Hf₂VS₂Se₄ [P3m1], on the lattice of Hf2ZrS2Se4 by MS1 -> near-Fermi-level density of states (DOS, window half-width ≈ 0.2 eV) 0.264 states/eV per atom, spin polarization P close to the Fermi level 80.35 %, maximum atom-resolved spin moment 1.584 Bohr magnetons
cubic MnZrF₆, +1% biaxial strain in the (001) plane, other dimensions held by PET-OMat-S (machine-learned potential) -> lowest Γ-point phonon frequency excluding acoustic modes (imaginary reported as negative) 44.99 cm-1
AgLiIn2Se4 [I-4] by r2SCAN (remark: doubtful) -> orientationally averaged electronic relative permittivity ε_r,∞ 6.403, static refractive index n(0) averaged over directions 2.530
YP5 [P21/m], -0.8% uniaxial strain along [010] by r2SCAN -> lowest Γ-point phonon frequency excluding acoustic modes (imaginary reported as negative) 105.1 cm-1
WAg₂Cu [Pmmm] by HSE06 (remark: without LO-TO splitting) -> highest-frequency Γ mode without LO–TO splitting 184 cm-1
Fe₃N₂ [I4/mmm], +0.75% uniaxial strain along [100] by BEEF-vdW (remark: not the ground state) -> volume per atom 10 Å³/atom
LaPdCuZn [R3m], -2.4% biaxial strain in the (11-20) plane by PET-OMat-S (machine-learned potential) -> lowest Γ-point phonon frequency excluding acoustic modes (imaginary reported as negative) 85.46 cm-1
Ag2In2Zr2Te5Se [Pm] by PET-MAD-S 1.6 (machine-learned potential) -> formation energy from the elements -0.7 eV per atom